First-principles data

| Formula | Case | Theory | Remark | Result |
|---|---|---|---|---|
| N(CH₃)₂-precovered (2.6 nm⁻²), Si-terminated NiSi₂(111) with adsorbed Ni(CH₂CHCH₂)₂ | surface cell area 1.15 nm² | rev-vdW-DF2 | this method missed its lab check on clean surfaces | adsorption energy (negative if bound) -2.12 eV; change in adsorption energy from the clean surface (positive if weaker) 0.77 eV |
| SiH₃CH₃* on Si-terminated C54-TiSi₂(111) precovered by Cl* at 10.3 nm⁻² | surface cell area 1.36 nm² | rev-vdW-DF2 | this method missed its lab check on clean surfaces; the surface itself rearranges; the layer rearranges into a lower form than its reference; may include a further rebuilding of the surface | adsorption energy (negative if bound) -0.25 eV |
| CH₃ adsorbed on the Ir(111) surface with 1.9 preadsorbed acetylacetonate ligands per nm² | 1.61 nm² cell, acac: acetylacetonate | rev-vdW-DF2 | this method missed its lab check on clean surfaces | adsorption energy (negative if bound) -2.22 eV |
| CH4 adsorbed on Si/Ti-terminated Ti5Si3(0001) | - | rev-vdW-DF2 | this method missed its lab check; the program warned about an electronic state | adsorption energy (negative if bound) -0.24 eV |
| CoCp2 adsorbed on bare β-Ga2O3(010) | undissociated, 0.73 molecules/nm² | RPBE-D3//r2SCAN+rVV10 | not checked against measurements; the surface is metastable, as it has a lower form; at best metastable, as a reacted form is lower in r2SCAN+rVV10 | adsorption energy (negative if bound) -1.32 eV |
| MeOH adsorbed on bare InAs(110) | coverage 0.64 per nm², intact | rev-vdW-DF2//r2SCAN+rVV10 | the same calculation in r2SCAN+rVV10 missed its lab check | adsorption energy (negative if bound) -0.76 eV |
| hexafluorobutadiene adsorbed on GaN(0001), with NH2 on three in four of the top Ga atoms and NH3 on the rest | undissociated, 0.95 molecules/nm² | rev-vdW-DF2//r2SCAN+rVV10 | not checked against measurements; the slab has an unscreened polarization field; at best metastable, as a reacted form is lower in r2SCAN+rVV10 | adsorption energy (negative if bound) -0.35 eV |
| CO/β-Si₃N₄(0001) with 6.0 Cl nm⁻² and 6.0 NH nm⁻² | undissociated, 0.67 molecules/nm² | HSE06-D3//r2SCAN+rVV10 | not checked against measurements | adsorption energy (negative if bound) -0.12 eV |
| Ru(dmbd)(CO)3 adsorbed on Ru(10-15) | dmbd: 2,3-dimethylbutadiene | optB88-vdW//rev-vdW-DF2 | the same calculation in rev-vdW-DF2 missed its lab check | adsorption energy (negative if bound) -4.67 eV; formation energy (against Ru(s), CH4(g), H2O(g) and H2(g)) 6.19 eV |
| adsorbed SiH₂I₂ on an unsupported WSe₂ monolayer | undissociated, 0.66 molecules/nm² | RPBE-D3//r2SCAN+rVV10 | not checked against measurements | adsorption energy (negative if bound) -0.56 eV |
| MoCl₅ adsorbed on Mo(321) with a precoverage of 10.8 NH nm⁻² | surface cell area 1.11 nm² | rev-vdW-DF2 | this method missed its lab check on clean surfaces; the layer rearranges into a higher form than its reference, and a lower one may exist | adsorption energy (negative if bound) -3.77 eV |
| SiHMe3 adsorbed on fluorinated rutile TiO2(110), with 5.2 terminal F and 5.2 bridging F per nm² | undissociated, 0.87 molecules/nm² | ωB97M-V//r2SCAN+rVV10 | not checked against measurements; depends on the slab's thickness; the surface is metastable, as it has a lower form; at best metastable, as a reacted form is lower in r2SCAN+rVV10 | adsorption energy (negative if bound) -0.36 eV |